{"formula": "La7Pt5", "sg": "C2/m", "xc": "DFT-r2SCAN", "unscreened Drude plasma energy [eV]": 2.44, "lowest bare plasma energy over all polarisations [eV]": 2.27, "lowest bulk plasmon energy [eV]": 11.39, "plasmonic quality factor −ε_1/ε_2 at 633 nm": 0.52, "solar absorptance of an opaque sample [%]": 42, "visible light transmittance of a 10 nm film [%]": 41}
{"formula": "Pd4Cu3Te", "sg": "Fmmm", "xc": "DFT-r2SCAN", "unscreened Drude plasma energy [eV]": 4.75, "lowest bare plasma energy over all polarisations [eV]": 3.77, "plasmonic quality factor −ε_1/ε_2 at 633 nm": 0.35, "solar absorptance of an opaque sample [%]": 39, "visible light transmittance of a 10 nm film [%]": 25, "energy width ΔE of the hyperbolic window [eV]": 0.00}
{"formula": "HfNb2Cr8Al", "sg": "R3m", "xc": "DFT-r2SCAN", "unscreened Drude plasma energy [eV]": 3.51, "lowest bare plasma energy over all polarisations [eV]": 3.21, "lowest bulk plasmon energy [eV]": 11.74, "solar absorptance of an opaque sample [%]": 37, "visible light transmittance of a 10 nm film [%]": 10, "energy width ΔE of the hyperbolic window [eV]": 0.00}
{"formula": "Sr3Ga2Ge2", "sg": "Immm", "xc": "DFT-r2SCAN", "unscreened Drude plasma energy [eV]": 2.44, "lowest bare plasma energy over all polarisations [eV]": 0.98, "lowest bulk plasmon energy [eV]": 0.69, "interband threshold energy E_ib [eV]": 0.62, "transparency window width above the plasmon energy [eV]": 0.00, "solar absorptance of an opaque sample [%]": 58}
{"formula": "Ti6MoZn5", "sg": "Cmmm", "xc": "DFT-r2SCAN", "unscreened Drude plasma energy [eV]": 2.47, "lowest bare plasma energy over all polarisations [eV]": 1.82, "lowest bulk plasmon energy [eV]": 15.45, "solar absorptance of an opaque sample [%]": 45, "visible light transmittance of a 10 nm film [%]": 19, "energy width ΔE of the hyperbolic window [eV]": 0.00}
{"formula": "NbRuAs", "sg": "P-62m", "xc": "DFT-r2SCAN", "unscreened Drude plasma energy [eV]": 1.93, "lowest bare plasma energy over all polarisations [eV]": 1.84, "lowest bulk plasmon energy [eV]": 22.40, "solar absorptance of an opaque sample [%]": 42, "visible light transmittance of a 10 nm film [%]": 16, "energy width ΔE of the hyperbolic window [eV]": 0.00}
{"formula": "HfZr2N", "sg": "Immm", "xc": "DFT-r2SCAN", "unscreened Drude plasma energy [eV]": 3.71, "lowest bare plasma energy over all polarisations [eV]": 2.74, "lowest bulk plasmon energy [eV]": 15.86, "plasmonic quality factor −ε_1/ε_2 at 633 nm": 0.03, "solar absorptance of an opaque sample [%]": 45, "visible light transmittance of a 10 nm film [%]": 25}
{"formula": "SrCaPt2Sn4", "sg": "Amm2", "xc": "DFT-r2SCAN", "unscreened Drude plasma energy [eV]": 4.56, "lowest bare plasma energy over all polarisations [eV]": 4.30, "lowest bulk plasmon energy [eV]": 13.00, "solar absorptance of an opaque sample [%]": 45, "visible light transmittance of a 10 nm film [%]": 27, "energy width ΔE of the hyperbolic window [eV]": 0.00}